Computed values

Mn₂Co₂AlIn₃ [Fmmm, No. 69] / DFT-PBE / mean distance from In to its 8 nearest neighbours: 2.731 Å